Simulation summary

With r2SCAN+rVV10, we obtain for Te2SeO7 in No. 31 (300 K) a median free path (heat carriers) of 14 nm, a median speed (heat carriers) of 1.8 km/s and a median lifetime (heat carriers) of 7.6 ps.

Calculations on PtTe2 in No. 164 (300 K) with r2SCAN+rVV10 yield a median free path (heat carriers) of 45 nm, a median speed (heat carriers) of 1.9 km/s and a median lifetime (heat carriers) of 21 ps.